Calculated properties

splitting of the silicon–hydrogen bond of Si(OSiH3)(SiH3)2–H (a cluster mimicking the native oxide film on silicon) by HF2⁻ in water, explicit solvation by 3 further H2O, 1 mol dm⁻³ etchant, by an associative mechanism; PBE0-D3(BJ)/SMD//B3LYP-D4 (remark: this method missed its lab check; the change with temperature is unreliable; rough, as its top isn't a saddle); log10 of the pseudo-first-order Eyring rate constant per bond in s⁻¹ at 80 °C and 1 mol/L etchant -1.6
clean TiN(100), surface Ti atom (bonded to 5 N, and to C of the adsorbate; 0.1 Å below the adsorbate-free surface's top heavy atom) beside intact adsorbed GaEt3, coverage = 0.86/nm2; r²SCAN+rVV10; minimum bond distance r_min(Ti–N) 2.05 Å; d_max(Ti–N) 2.18 Å; distance from surface Ti to the bonded C atom of the adsorbate 2.72 Å